First-principles data

compound & space group & system & functional & surface energy per unit area [J/m^2] \\
\hline
scandium hafnium nitride Sc$_4$HfN$_5$ & I4/m & (310) face & r2SCAN & 1.47 \\